Relaxed structures from a DFT study of W on Ga's site in Ga3AlP4 (P-43m)

They can include metastable forms and reference structures, such as a clean host or a free molecule. Learned potentials proposed many of the starting structures, and made any amorphous part.

A periodic cell (Al6Ga17P24W, charge +3), relaxed in r2SCAN with forces of up to 0.14 eV/Å left:
48
Lattice="-5.4595 -5.4595 5.4595 -5.4595 5.4595 5.4595 -5.4595 0 -10.9189" pbc="T T T"
P -6.793 1.398 -6.854
Ga -8.13 -2.651 -5.515
Al -10.877 0.034 -5.495
Al -5.38 -0.019 -5.434
Ga -8.24 2.81 -5.408
P -9.59 -4.052 -4.058
P -12.275 -1.38 -4.071
P -6.801 -1.354 -4.102
P -9.548 1.365 -4.098
Ga -8.121 0.054 -2.787
W -10.922 -2.707 -2.724
Ga -2.727 -0.028 -2.731
Ga -10.914 2.739 -2.732
Ga -5.452 2.72 -2.718
P -9.56 -1.377 -1.382
P -4.085 -1.373 -1.363
P -12.283 1.369 -1.363
P -6.813 1.362 -1.354
P -9.546 4.071 -1.362
Al -10.956 0.036 0.037
Al -5.455 -0.02 -0.01
Al -0.076 -0.018 -0.026
Ga -8.177 2.709 0.013
Ga -8.121 -2.791 0.053
P -9.542 -4.086 1.38
P -12.275 -1.359 1.378
P -6.815 -1.356 1.368
P -9.537 1.353 1.367
P -4.115 1.37 1.369
P -6.828 4.084 1.363
Ga -2.77 -0.044 2.648
Ga -5.46 -2.738 2.718
Ga -8.187 -0.016 2.73
Ga -10.887 2.729 2.723
Ga -5.485 2.724 2.733
Ga -13.599 -0.043 2.813
P -6.832 -4.087 4.077
P -9.559 -1.355 4.092
P -4.098 -1.361 4.087
P -12.254 1.373 4.09
P -6.835 1.352 4.095
P -4.121 4.104 4.102
Ga -8.254 -2.792 5.4
Ga -8.198 2.709 5.446
Al -10.921 -0.019 5.47
P -9.561 1.362 6.815
P -6.827 4.07 6.82
Ga -8.255 0.053 8.248

A periodic cell (Al6Ga17P24W, charge +1, atomic moments summing to 1.7 μB), relaxed in r2SCAN with forces of up to 0.16 eV/Å left:
48
Lattice="-5.4595 -5.4595 5.4595 -5.4595 5.4595 5.4595 -5.4595 0 -10.9189" pbc="T T T"
P -6.834 1.36 -6.818
Ga -8.16 -2.697 -5.485
Al -5.423 -0.008 -5.447
Ga -8.214 2.761 -5.434
P -9.545 -4.097 -4.096
P -6.81 -1.362 -4.098
P -9.552 1.367 -4.092
Ga -8.152 0.027 -2.759
W -10.919 -2.721 -2.727
Ga -2.728 -0.016 -2.731
Ga -10.917 2.736 -2.729
Ga -5.454 2.725 -2.728
P -9.54 -1.353 -1.358
P -4.093 -1.37 -1.363
P -12.282 1.369 -1.365
P -6.817 1.366 -1.362
P -9.548 4.083 -1.36
Ga -8.16 -2.755 0.024
Al -10.935 0.023 0.02
Al -5.457 -0.007 -0.005
Al -0.033 -0.008 -0.011
Ga -8.182 2.721 0.005
P -9.544 -4.093 1.374
P -12.278 -1.363 1.368
P -6.819 -1.361 1.367
P -9.544 1.363 1.37
P -4.1 1.364 1.36
P -6.821 4.088 1.364
Ga -5.461 -2.736 2.728
Ga -8.186 -0.009 2.729
Ga -2.747 -0.021 2.698
Ga -10.908 2.727 2.73
Ga -5.464 2.725 2.728
Ga -13.626 -0.021 2.763
P -6.831 -4.095 4.085
P -9.555 -1.36 4.091
P -4.097 -1.364 4.093
P -12.27 1.365 4.098
P -6.827 1.362 4.09
P -4.106 4.098 4.099
Ga -8.212 -2.754 5.432
Al -5.439 0.022 5.44
Al -10.918 -0.007 5.465
Ga -8.191 2.721 5.453
P -6.835 -1.353 6.82
P -9.557 1.367 6.82
P -6.827 4.083 6.821
Ga -8.222 0.028 8.217

A periodic cell (Al6Ga17P24W, charge -1), relaxed in r2SCAN with forces of up to 0.15 eV/Å left:
48
Lattice="-5.4595 -5.4595 5.4595 -5.4595 5.4595 5.4595 -5.4595 0 -10.9189" pbc="T T T"
Ga -8.19 0.003 -8.181
P -9.553 -1.356 -6.822
P -6.816 1.381 -6.836
Al -10.907 -5.448 -5.464
Ga -8.167 -2.722 -5.474
Al -5.454 0.009 -5.468
Ga -8.192 2.734 -5.464
P -9.547 -4.071 -4.097
P -12.27 -1.365 -4.094
P -6.805 -1.355 -4.103
P -9.549 1.373 -4.097
W -10.917 -2.721 -2.739
Ga -5.454 -2.721 -2.732
Ga -8.175 0.01 -2.737
Ga -2.722 0.01 -2.739
Ga -10.908 2.741 -2.74
P -9.558 -1.367 -1.387
P -4.088 -1.354 -1.368
P -12.27 1.377 -1.381
P -6.804 1.384 -1.384
P -9.542 4.107 -1.376
Ga -8.172 -2.708 -0.012
Al -10.903 0.017 -0.015
Al -5.452 0.016 -0.007
Ga -8.179 2.739 -0.018
P -9.532 -4.086 1.35
P -12.266 -1.357 1.344
P -4.089 1.371 1.35
P -6.812 -1.352 1.364
P -1.359 -1.354 1.359
P -9.543 1.382 1.361
P -6.814 4.104 1.353
Ga -10.899 -2.716 2.703
Ga -5.459 -2.72 2.737
Ga -13.629 0.006 2.701
Ga -8.18 0.011 2.72
Ga -5.445 2.74 2.715
P -6.828 -4.088 4.09
P -9.549 -1.35 4.08
P -12.27 1.371 4.092
P -6.816 1.381 4.08
Ga -8.187 -2.71 5.448
Al -10.912 0.016 5.45
Al -5.457 0.014 5.456
Ga -8.181 2.74 5.457
P -9.556 1.385 6.822
Ga -8.185 0.013 8.176
P -9.553 -1.354 9.548

A periodic cell (Al6Ga17P24W, charge -1, atomic moments summing to 1.4 μB), relaxed in r2SCAN with forces of up to 0.13 eV/Å left:
48
Lattice="-5.4595 -5.4595 5.4595 -5.4595 5.4595 5.4595 -5.4595 0 -10.9189" pbc="T T T"
P -6.822 -1.351 -9.548
P -6.89 1.358 -6.758
Al -10.918 -5.445 -5.459
Ga -8.153 -2.726 -5.493
Al -10.913 -0.014 -5.438
Al -5.454 0.003 -5.449
Ga -8.227 2.74 -5.423
P -9.513 -4.063 -4.132
P -12.245 -1.398 -4.07
P -6.82 -1.365 -4.098
P -9.567 1.356 -4.069
W -10.938 -2.821 -2.707
Ga -8.185 -0.009 -2.714
Ga -2.729 -0.001 -2.73
Ga -10.917 2.727 -2.729
P -15.017 -1.356 -1.358
P -9.576 -1.398 -1.399
P -4.098 -1.366 -1.364
P -12.265 1.356 -1.389
P -6.81 1.385 -1.374
P -9.551 4.111 -1.373
Ga -8.18 -2.716 -0.009
Al -10.916 -0.016 -0.025
Al -5.461 0.013 -0.003
Ga -8.186 2.74 -0.013
P -9.537 -4.092 1.361
P -12.271 -1.368 1.358
P -6.822 -1.356 1.365
P -9.551 1.366 1.351
P -4.099 1.365 1.363
P -6.817 4.095 1.364
Ga -10.901 -2.724 2.721
Ga -5.468 -2.731 2.736
Ga -13.631 0.005 2.704
Ga -8.184 0.015 2.727
Ga -2.75 -0.008 2.746
Ga -10.918 2.725 2.723
Ga -5.455 2.73 2.736
P -6.837 -4.093 4.097
P -9.547 -1.351 4.093
P -4.105 -1.374 4.103
P -12.272 1.362 4.097
P -6.818 1.367 4.103
Ga -8.189 -2.712 5.466
Al -10.914 0.011 5.462
Ga -8.185 2.738 5.465
P -9.557 1.38 6.828
Ga -8.181 -0.011 8.167

A periodic cell (Al6Ga17P24W, charge -3), relaxed in r2SCAN with forces of up to 0.21 eV/Å left:
48
Lattice="-5.4595 -5.4595 5.4595 -5.4595 5.4595 5.4595 -5.4595 0 -10.9189" pbc="T T T"
P -6.962 1.273 -6.725
Al -10.906 -5.435 -5.454
Ga -8.191 -2.762 -5.465
Al -5.47 -0.017 -5.452
Ga -8.223 2.76 -5.452
Al -10.929 -0.018 -5.431
P -9.584 -4.038 -4.083
P -6.833 -1.38 -4.097
P -9.572 1.369 -4.08
P -12.19 -1.429 -4.048
Ga -8.226 -0.03 -2.709
Ga -2.735 0 -2.744
Ga -10.928 2.72 -2.728
W -11.034 -2.887 -2.64
P -9.632 -1.45 -1.459
P -4.106 -1.373 -1.372
P -12.279 1.346 -1.396
P -6.812 1.382 -1.392
P -9.556 4.109 -1.378
Ga -8.212 -2.688 -0.054
Al -10.897 -0.035 -0.067
Al -5.463 0.02 -0.017
Ga -8.193 2.732 -0.029
P -9.543 -4.1 1.336
P -12.269 -1.37 1.34
P -9.566 1.363 1.338
P -4.098 1.36 1.346
P -6.817 4.093 1.343
P -6.823 -1.357 1.351
P -1.375 -1.356 1.361
Ga -10.905 -2.739 2.7
Ga -5.48 -2.746 2.73
Ga -13.656 0.014 2.666
Ga -8.185 0.029 2.705
Ga -2.786 -0.043 2.726
Ga -10.939 2.71 2.719
Ga -5.454 2.72 2.716
P -6.855 -4.097 4.094
P -9.548 -1.352 4.069
P -4.13 -1.398 4.107
P -12.29 1.351 4.095
P -6.816 1.363 4.081
Al -10.916 0.014 5.44
Ga -8.184 2.731 5.449
Ga -8.168 -2.676 5.478
P -9.562 1.375 6.813
Ga -8.162 -0.036 8.132
P -9.574 -1.352 9.545

A periodic cell (Al6Ga17P24W, charge -3, atomic moments summing to 0.9 μB), relaxed in r2SCAN with forces of up to 0.12 eV/Å left:
48
Lattice="-5.4595 -5.4595 5.4595 -5.4595 5.4595 5.4595 -5.4595 0 -10.9189" pbc="T T T"
P -6.825 -1.342 -9.536
Ga -8.212 0.01 -8.147
P -9.556 -1.391 -6.798
P -6.854 1.378 -6.801
P -9.565 4.089 -6.807
Ga -8.158 -2.777 -5.468
Al -5.472 0.02 -5.466
Al -10.902 -5.429 -5.439
Al -10.933 -0.036 -5.432
Ga -8.214 2.695 -5.447
P -9.541 -4.051 -4.094
P -12.274 -1.424 -4.091
P -6.81 -1.379 -4.106
P -9.571 1.336 -4.071
W -10.938 -2.769 -2.721
Ga -8.192 -0.039 -2.706
Ga -2.73 -0.001 -2.73
Ga -10.916 2.715 -2.729
P -9.564 -1.435 -1.384
P -4.106 -1.352 -1.356
P -12.256 1.332 -1.389
P -6.812 1.39 -1.379
P -9.552 4.118 -1.378
Ga -8.174 -2.701 0.002
Al -10.886 -0.036 -0.029
Al -5.465 0.022 0.006
Ga -8.187 2.758 -0.019
P -12.278 -1.382 1.339
P -9.55 1.378 1.349
P -9.537 -4.096 1.357
P -6.807 -1.337 1.392
P -4.093 1.367 1.355
P -6.812 4.109 1.359
Ga -10.906 -2.718 2.705
Ga -13.631 0.018 2.684
Ga -8.182 0.035 2.73
Ga -10.923 2.723 2.732
Ga -5.449 2.731 2.728
Ga -5.466 -2.724 2.751
P -6.838 -4.098 4.099
P -9.566 -1.336 4.066
P -12.278 1.363 4.107
P -6.812 1.38 4.109
Ga -8.197 -2.704 5.448
Al -10.909 0.02 5.453
Ga -8.18 2.757 5.472
P -9.556 1.388 6.831
Ga -8.18 -0.032 8.162

A periodic cell (Al6Ga17P24W, charge -2, atomic moments summing to 0.5 μB), relaxed in r2SCAN with forces of up to 0.17 eV/Å left:
48
Lattice="-5.4595 -5.4595 5.4595 -5.4595 5.4595 5.4595 -5.4595 0 -10.9189" pbc="T T T"
P -6.888 1.345 -6.787
Ga -8.183 -2.751 -5.476
Al -5.484 -0.009 -5.459
Al -10.934 -0.024 -5.442
Ga -8.223 2.727 -5.45
P -9.557 -4.07 -4.111
P -12.252 -1.408 -4.073
P -6.831 -1.381 -4.099
P -9.577 1.352 -4.083
P -4.091 1.356 -4.113
W -10.96 -2.811 -2.713
Ga -8.208 -0.025 -2.721
Ga -2.739 -0.005 -2.741
Ga -10.928 2.718 -2.734
P -9.601 -1.413 -1.419
P -4.109 -1.37 -1.369
P -12.28 1.35 -1.393
P -6.821 1.376 -1.386
P -9.565 4.101 -1.374
Ga -8.204 -2.712 -0.031
Al -10.911 -0.022 -0.04
Al -5.47 0.01 -0.01
Ga -8.197 2.73 -0.022
P -12.283 -1.374 1.341
P -9.563 1.363 1.349
P -6.825 4.09 1.35
P -6.832 -1.364 1.356
P -1.375 -1.363 1.361
P -4.103 1.354 1.351
Ga -10.916 -2.734 2.704
Ga -5.479 -2.738 2.732
Ga -13.654 -0.004 2.686
Ga -8.193 0.01 2.716
Ga -2.759 -0.022 2.743
Ga -10.933 2.714 2.724
Ga -5.46 2.719 2.719
P -6.85 -4.104 4.089
P -9.561 -1.362 4.075
P -4.118 -1.387 4.101
P -12.29 1.35 4.092
P -6.824 1.361 4.087
P -4.11 4.091 4.088
Al -10.924 0.006 5.446
Al -5.455 -5.455 5.455
Ga -8.191 -2.708 5.459
Ga -8.193 2.728 5.455
P -9.57 1.373 6.819
Ga -8.185 -0.022 8.155

A periodic cell (Al6Ga17P24W, charge -2, atomic moments summing to 1.9 μB), relaxed in r2SCAN with forces of up to 0.12 eV/Å left:
48
Lattice="-5.4595 -5.4595 5.4595 -5.4595 5.4595 5.4595 -5.4595 0 -10.9189" pbc="T T T"
P -6.818 -1.332 -9.545
Ga -8.197 0.026 -8.156
P -9.543 -1.377 -6.814
P -6.848 1.395 -6.799
P -9.561 4.102 -6.814
Al -10.912 -5.417 -5.453
Ga -8.145 -2.756 -5.488
Al -5.453 0.036 -5.477
Al -10.915 -0.028 -5.446
Ga -8.216 2.71 -5.449
P -9.532 -4.04 -4.127
P -6.803 -1.361 -4.121
P -9.566 1.344 -4.078
W -10.918 -2.734 -2.722
Ga -5.453 -2.721 -2.745
Ga -8.173 -0.02 -2.718
Ga -2.723 0.005 -2.739
Ga -10.912 2.726 -2.738
P -6.809 -4.083 -1.372
P -9.518 -1.401 -1.354
P -4.097 -1.348 -1.366
P -12.255 1.34 -1.404
P -6.801 1.399 -1.386
P -9.545 4.13 -1.391
Ga -8.143 -2.703 0.011
Al -10.901 -0.026 -0.034
Al -5.458 0.029 0
Ga -8.182 2.763 -0.031
P -12.279 -1.369 1.336
P -9.545 1.386 1.335
P -6.808 4.113 1.349
P -9.524 -4.084 1.351
P -6.795 -1.33 1.392
P -4.089 1.379 1.352
Ga -10.901 -2.709 2.693
Ga -5.456 -2.716 2.746
Ga -13.633 0.034 2.674
Ga -8.18 0.044 2.721
Ga -5.447 2.742 2.724
P -6.837 -4.086 4.087
P -9.565 -1.328 4.052
P -6.809 1.386 4.104
Ga -8.209 -2.701 5.428
Al -10.906 0.028 5.442
Ga -8.177 2.761 5.468
P -6.826 -1.411 6.792
P -9.555 1.394 6.822
Ga -8.182 -0.027 8.149

A periodic cell (Al6Ga17P24W, atomic moments summing to 0.8 μB), relaxed in r2SCAN with forces of up to 0.14 eV/Å left:
48
Lattice="-5.4595 -5.4595 5.4595 -5.4595 5.4595 5.4595 -5.4595 0 -10.9189" pbc="T T T"
P -6.818 1.36 -6.831
P -9.55 4.094 -6.822
Ga -8.164 -2.72 -5.478
Al -10.9 0.007 -5.466
Al -5.429 -0.006 -5.459
Ga -8.195 2.732 -5.45
P -9.543 -4.094 -4.098
P -12.279 -1.369 -4.091
P -6.805 -1.363 -4.104
P -9.549 1.364 -4.093
W -10.907 -2.728 -2.732
Ga -8.156 0.016 -2.743
Ga -2.722 -0.013 -2.733
Ga -10.914 2.729 -2.734
P -9.538 -1.363 -1.376
P -4.09 -1.373 -1.369
P -12.275 1.361 -1.372
P -6.803 1.371 -1.37
P -9.543 4.086 -1.37
Ga -8.166 -2.742 0.003
Al -10.92 0.007 0
Al -5.451 -0.004 -0.004
Ga -8.177 2.724 -0.005
P -9.534 -4.099 1.364
P -12.269 -1.371 1.355
P -6.816 -1.368 1.363
P -9.536 1.357 1.362
P -4.09 1.356 1.361
P -6.811 4.085 1.364
Ga -10.903 -2.733 2.718
Ga -5.463 -2.738 2.731
Ga -13.629 -0.017 2.724
Ga -8.18 -0.013 2.728
Ga -2.736 -0.022 2.73
Ga -10.908 2.721 2.721
Ga -5.449 2.721 2.729
P -6.828 -4.101 4.091
P -9.549 -1.367 4.09
P -4.1 -1.374 4.096
P -12.269 1.357 4.09
P -6.821 1.359 4.091
Ga -8.196 -2.741 5.447
Al -10.914 -0.004 5.457
Ga -8.187 2.721 5.456
Al -5.469 5.451 5.452
P -9.558 1.369 6.822
P -6.822 4.086 6.819
Ga -8.201 0.012 8.188

A periodic cell (Al6Ga17P24W, atomic moments summing to 2.2 μB), relaxed in r2SCAN with forces of up to 0.12 eV/Å left:
48
Lattice="-5.4595 -5.4595 5.4595 -5.4595 5.4595 5.4595 -5.4595 0 -10.9189" pbc="T T T"
P -6.818 -1.354 -9.554
P -6.907 1.357 -6.739
Ga -8.14 -2.714 -5.51
Al -10.905 0 -5.459
Al -5.449 0.001 -5.439
Ga -8.238 2.752 -5.406
P -9.494 -4.067 -4.153
P -12.259 -1.379 -4.093
P -6.818 -1.369 -4.096
P -9.569 1.358 -4.07
W -10.937 -2.822 -2.71
Ga -8.176 -0.002 -2.734
Ga -2.729 -0.008 -2.731
Ga -10.917 2.732 -2.729
P -9.561 -1.379 -1.382
P -4.096 -1.365 -1.363
P -12.263 1.357 -1.389
P -6.821 1.376 -1.368
P -9.554 4.107 -1.366
Ga -8.177 -2.736 0.006
Al -10.921 -0.004 -0.007
Al -5.462 0.006 -0.005
Ga -8.187 2.736 -0.004
P -9.544 -4.09 1.372
P -12.278 -1.362 1.367
P -6.822 -1.356 1.363
P -9.549 1.366 1.358
P -4.099 1.366 1.362
P -6.818 4.096 1.362
Ga -10.911 -2.725 2.731
Ga -5.46 -2.733 2.727
Ga -13.634 0.002 2.732
Ga -8.184 0.009 2.728
Ga -2.748 -0.01 2.723
Ga -10.914 2.726 2.727
Ga -5.458 2.731 2.731
P -6.831 -4.092 4.086
P -9.548 -1.352 4.095
P -4.098 -1.37 4.094
P -12.273 1.365 4.099
P -6.82 1.368 4.097
P -4.099 4.099 4.099
Al -5.464 -5.448 5.448
Ga -8.196 -2.735 5.45
Al -10.913 0.006 5.465
Ga -8.184 2.735 5.46
P -9.546 1.371 6.825
Ga -8.189 -0.007 8.188

A periodic cell (Al6Ga17P24W, charge +2, atomic moments summing to 0.8 μB), relaxed in r2SCAN with forces of up to 0.19 eV/Å left:
48
Lattice="-5.4595 -5.4595 5.4595 -5.4595 5.4595 5.4595 -5.4595 0 -10.9189" pbc="T T T"
P -6.817 1.358 -6.871
P -9.561 4.101 -6.815
Ga -8.146 -2.677 -5.506
Al -10.886 0.015 -5.487
Al -5.397 -0.01 -5.449
Ga -8.211 2.783 -5.424
P -9.547 -4.099 -4.051
P -12.29 -1.365 -4.059
P -6.801 -1.36 -4.11
P -9.546 1.365 -4.105
Ga -8.125 0.045 -2.783
W -10.908 -2.717 -2.727
Ga -2.722 -0.024 -2.736
Ga -10.913 2.739 -2.734
Ga -5.443 2.721 -2.719
P -9.524 -1.359 -1.403
P -4.083 -1.375 -1.371
P -12.278 1.362 -1.362
P -6.81 1.365 -1.365
P -9.541 4.074 -1.362
Ga -8.133 -2.788 0.034
Al -10.934 0.015 0.02
Al -5.452 -0.014 -0.018
Al -0.046 -0.01 -0.019
Ga -8.171 2.716 0.006
P -9.54 -4.094 1.376
P -12.263 -1.368 1.372
P -6.819 -1.357 1.356
P -9.53 1.35 1.358
P -4.105 1.36 1.363
P -6.815 4.081 1.366
Ga -5.465 -2.74 2.71
Ga -8.183 -0.015 2.728
Ga -2.757 -0.042 2.671
Ga -10.887 2.725 2.713
Ga -5.464 2.72 2.735
Ga -13.602 -0.038 2.787
P -6.825 -4.096 4.075
P -9.546 -1.36 4.096
P -4.104 -1.374 4.083
P -12.248 1.366 4.086
P -6.827 1.35 4.092
Ga -8.226 -2.786 5.416
Ga -8.191 2.712 5.444
Al -10.912 -0.014 5.47
P -9.555 1.366 6.817
P -6.823 4.075 6.811
Ga -8.236 0.04 8.228

A periodic cell (Al12Ga35P48W, charge +1, atomic moments summing to 1.6 μB), relaxed in r2SCAN:
96
Lattice="5.4595 10.9189 5.4595 5.4595 5.4595 -10.9189 -5.4595 10.9189 -5.4595" pbc="T T T"
P 4.095 12.28 -12.279
P 1.366 15.01 -12.285
Ga 2.736 13.65 -10.913
Al 0.024 16.367 -10.902
Ga 2.756 19.089 -10.895
P 1.363 12.284 -9.558
P -1.368 15.019 -9.556
P 4.095 15.021 -9.554
P 4.097 20.485 -9.553
P 4.104 9.548 -9.537
P 1.365 17.75 -9.549
W 5.465 8.177 -8.183
Ga 2.712 10.948 -8.159
Ga 0.002 13.659 -8.186
Ga 5.462 13.662 -8.188
Ga 2.735 16.382 -8.185
Ga 5.46 19.106 -8.188
Ga 2.728 21.841 -8.186
Ga 5.458 24.563 -8.189
P 4.089 6.831 -6.82
P 1.353 9.564 -6.828
P 6.826 9.556 -6.835
P -1.367 12.285 -6.826
P 4.099 12.299 -6.821
P 1.366 15.021 -6.825
P 6.825 15.023 -6.825
P 4.093 17.751 -6.822
P 1.365 20.478 -6.827
P 6.825 20.483 -6.825
P 4.095 23.207 -6.822
Ga 2.729 2.729 -5.459
Al -0.003 10.928 -5.452
Ga 8.184 13.65 -5.466
Ga -2.707 13.685 -5.486
Ga 2.729 13.658 -5.456
Al 0.008 16.387 -5.461
Al 5.453 16.379 -5.464
Al 10.896 16.368 -5.473
Ga 2.728 19.113 -5.458
Ga 8.171 19.09 -5.479
Al 5.455 21.837 -5.459
Ga 2.704 8.225 -5.438
Al 5.438 10.934 -5.447
P 1.36 6.825 -4.1
P -1.366 9.554 -4.097
P 4.094 9.561 -4.088
P -4.086 12.291 -4.097
P 1.364 12.291 -4.098
P 6.826 12.285 -4.1
P -1.356 15.021 -4.096
P 4.093 15.022 -4.095
P 9.552 15.01 -4.095
P 1.366 17.749 -4.095
P 6.813 17.752 -4.099
P 4.091 20.48 -4.094
Ga 8.167 16.364 -2.757
Ga -2.73 5.462 -2.733
Ga 2.734 5.47 -2.731
Ga 0.005 8.195 -2.725
Ga 5.459 8.193 -2.723
Ga -2.703 10.904 -2.702
Ga 2.729 10.93 -2.726
Ga 5.453 13.649 -2.735
Ga 0.009 13.654 -2.729
Ga 2.73 16.384 -2.728
Ga -0.001 19.112 -2.734
Ga 5.45 19.113 -2.73
Ga 2.724 21.842 -2.733
P 1.362 4.103 -1.376
P 4.096 6.829 -1.363
P 1.368 9.562 -1.366
P -1.35 12.288 -1.361
P 4.098 12.287 -1.362
P 1.367 15.019 -1.367
P 6.826 15.015 -1.369
P -1.36 17.746 -1.359
P 4.097 17.748 -1.364
P 1.362 20.479 -1.363
Al 0.026 5.476 -0.008
Ga 2.735 8.198 -0.003
Al 0.01 10.919 0.008
Al 5.461 10.919 -0.001
Ga 2.732 13.653 -0.003
Al 0.007 16.377 -0.001
Al 5.456 16.377 -0.005
Ga 2.728 19.108 -0.003
P 1.365 6.841 1.363
P 4.095 9.561 1.365
P 1.368 12.294 1.363
P 6.821 12.288 1.362
P 4.094 15.019 1.364
P 1.364 17.749 1.362
Ga 2.753 5.488 2.702
Ga 2.727 10.922 2.725
Ga 5.459 13.653 2.722
P 4.096 12.29 4.088

A periodic cell (Al12Ga35P48W, charge -1), relaxed in r2SCAN:
96
Lattice="5.4595 10.9189 5.4595 5.4595 5.4595 -10.9189 -5.4595 10.9189 -5.4595" pbc="T T T"
P 1.344 17.767 -14.988
Ga 0.002 13.658 -13.647
P 1.369 15.019 -12.284
Ga 2.726 8.196 -10.921
Al 0.002 10.92 -10.918
Ga 2.726 13.649 -10.923
Al -0.011 16.38 -10.927
Ga 2.734 19.117 -10.921
P 1.358 12.293 -9.559
P -1.368 15.017 -9.551
P 4.093 15.017 -9.555
P 1.362 17.744 -9.561
P 4.098 20.483 -9.551
P 4.101 9.542 -9.544
Ga 2.735 5.464 -8.171
Ga 0.006 8.188 -8.19
W 5.459 8.201 -8.192
Ga -2.722 10.923 -8.189
Ga 2.721 10.92 -8.196
Ga -0.001 13.649 -8.193
Ga 5.459 13.645 -8.19
Ga 2.724 16.383 -8.194
Ga 5.46 19.111 -8.189
Ga 2.729 21.844 -8.19
P 4.124 6.849 -6.845
P 6.817 9.543 -6.84
P 1.364 9.555 -6.825
P -1.348 12.281 -6.83
P 4.095 12.283 -6.824
P 1.366 15.014 -6.829
P 6.823 15.017 -6.827
P 4.098 17.741 -6.825
P 1.363 20.474 -6.828
P 6.818 20.481 -6.831
P 4.097 23.207 -6.822
Ga 2.729 2.732 -5.455
Al 0.001 5.458 -5.451
Ga -2.726 8.192 -5.462
Ga 2.728 8.17 -5.465
Al 0.007 10.91 -5.466
Al 5.465 10.91 -5.462
Ga -2.727 13.629 -5.457
Ga 2.731 13.643 -5.464
Ga 8.194 13.654 -5.456
Al -0.001 16.37 -5.46
Al 5.464 16.38 -5.454
Ga 2.731 19.106 -5.462
Al -5.446 10.92 -5.447
P 1.358 6.821 -4.082
P -1.356 9.551 -4.1
P 4.09 9.555 -4.098
P 1.362 12.283 -4.098
P 6.819 12.289 -4.098
P -1.362 15.015 -4.1
P 4.092 15.014 -4.096
P 9.552 15.017 -4.094
P 1.361 17.744 -4.101
P 6.822 17.742 -4.097
P 4.094 20.473 -4.098
Ga -0.001 2.729 -2.722
Ga -2.728 5.464 -2.728
Ga 2.725 5.454 -2.722
Ga -0.002 8.186 -2.729
Ga 5.456 8.187 -2.736
Ga -2.729 10.923 -2.746
Ga 2.731 10.914 -2.734
Ga -0.004 13.647 -2.732
Ga 5.459 13.649 -2.727
Ga -2.72 16.377 -2.721
Ga 2.731 16.381 -2.731
Ga 0.006 19.113 -2.729
P 1.367 4.092 -1.363
P -1.361 6.827 -1.363
P 4.097 6.823 -1.363
P 1.364 9.555 -1.365
P -1.361 12.283 -1.363
P 4.094 12.282 -1.365
P 1.364 15.018 -1.367
P 6.816 15.012 -1.36
P 4.099 17.742 -1.364
P -1.355 17.755 -1.363
P 1.369 20.478 -1.37
Al -0.001 5.453 0
Ga 2.727 8.184 0.001
Al -0.002 10.919 -0.004
Al 5.46 10.918 0
Ga 2.728 13.647 -0.001
Al 0.001 16.383 0.001
P 1.364 6.824 1.361
P 4.094 9.556 1.362
P 1.362 12.283 1.363
P 6.821 12.284 1.365
P 4.091 15.012 1.365
P 1.365 17.749 1.364
Ga 2.736 10.924 2.735
P 4.099 12.28 4.1

A periodic cell (Al12Ga35P48W, atomic moments summing to 0.8 μB), relaxed in r2SCAN:
96
Lattice="5.4595 10.9189 5.4595 5.4595 5.4595 -10.9189 -5.4595 10.9189 -5.4595" pbc="T T T"
P 1.36 17.757 -14.998
Ga 2.73 10.92 -13.646
Ga 0 13.65 -13.648
P 4.099 12.28 -12.276
P 1.369 15.013 -12.285
Al -0.004 10.92 -10.918
Ga 2.731 13.647 -10.916
Al 0.015 16.379 -10.921
Ga 2.745 19.105 -10.909
P 1.357 12.29 -9.559
P -1.365 15.024 -9.561
P 4.095 15.017 -9.554
P 1.365 17.749 -9.554
P 4.101 20.482 -9.555
P 4.102 9.546 -9.544
Ga -0.001 8.191 -8.19
W 5.464 8.194 -8.188
Ga -2.727 10.927 -8.188
Ga 2.716 10.931 -8.185
Ga 5.46 13.65 -8.189
Ga 0.001 13.659 -8.193
Ga 2.731 16.382 -8.188
Ga 5.46 19.108 -8.189
Ga 2.73 21.841 -8.191
P 4.105 6.84 -6.841
P 1.361 9.558 -6.826
P 6.821 9.551 -6.832
P -1.355 12.288 -6.827
P 4.093 12.289 -6.825
P 1.365 15.021 -6.826
P 6.824 15.018 -6.827
P 4.096 17.747 -6.823
P 1.365 20.476 -6.829
P 6.818 20.481 -6.827
P 4.094 23.207 -6.823
Ga 2.728 2.732 -5.459
Ga -2.725 8.193 -5.459
Ga 2.719 8.19 -5.454
Al 0.007 10.92 -5.461
Al 5.443 10.92 -5.457
Ga 8.189 13.649 -5.463
Ga -2.719 13.653 -5.469
Ga 2.729 13.651 -5.462
Al 0.001 16.381 -5.458
Al 5.46 16.379 -5.46
Al 10.906 16.378 -5.456
Ga 2.73 19.111 -5.46
Ga 8.177 19.106 -5.468
P 1.357 6.819 -4.093
P -1.353 9.552 -4.098
P 4.089 9.556 -4.094
P 1.364 12.288 -4.098
P 6.821 12.282 -4.104
P -1.36 15.018 -4.098
P 4.093 15.018 -4.098
P 9.55 15.012 -4.095
P 1.365 17.749 -4.096
P 6.818 17.745 -4.098
P 4.092 20.477 -4.094
Ga 0 2.731 -2.728
Ga 2.73 5.462 -2.729
Ga 0.004 8.186 -2.727
Ga 5.457 8.191 -2.731
Ga -2.716 10.912 -2.73
Ga 2.728 10.921 -2.729
Ga 5.454 13.646 -2.734
Ga 0.002 13.651 -2.73
Ga -2.713 16.391 -2.731
Ga 2.732 16.382 -2.73
Ga 8.179 16.371 -2.729
Ga 0.005 19.116 -2.727
P 1.367 4.097 -1.369
P 4.096 6.826 -1.365
P 1.365 9.556 -1.364
P -1.356 12.285 -1.363
P 4.096 12.283 -1.363
P 1.367 15.018 -1.367
P 6.814 15.01 -1.366
P 4.097 17.746 -1.364
P -1.353 17.751 -1.36
P 1.367 20.486 -1.359
Al 0.02 5.463 -0.001
Ga 2.732 8.191 0.001
Al 0.002 10.919 0.001
Al 5.462 10.918 0
Ga 2.73 13.649 -0.002
Al 0.008 16.381 0.002
Al 5.453 16.374 0.002
P 1.368 6.83 1.365
P 4.097 9.559 1.365
P 1.364 12.287 1.363
P 6.822 12.288 1.364
P 4.091 15.014 1.367
P 1.367 17.749 1.365
Ga 2.731 10.922 2.729
P 4.095 12.287 4.095
